compound, space group, system, functional, first-shell Co bond distance (max.) [Å], volume strain εV [%]
FeCoPtNi, #47, external pressure of 4.5 GPa, DFT-PBE, 2.597, -2.078